DFT results

- rhombohedral Cd7S5Se2 (R3m), under uniaxial strain of +2% in the [1-100] direction, other dimensions fixed: GGA-PBEsol effective mass of electrons 0.08 mₑ
- orthorhombic ordered Ga0.25In0.75Sb (Amm2), [010] axis strained uniaxially by +2.4%: SevenNet-l3i5 (machine-learned potential) volume 35 Å3/atom